DFT results

* AgSnF6 (P-1): r2SCAN elastic tensor component C44 22.0 GPa, elastic tensor component C55 28.7 GPa, elastic tensor component C66 14.9 GPa, elastic tensor component C14 12.6 GPa, elastic tensor component C15 -4.3 GPa, elastic tensor component C16 4.1 GPa
* CaWF6 (R-3): HSE06 calculated lowest direct bandgap 2.17 eV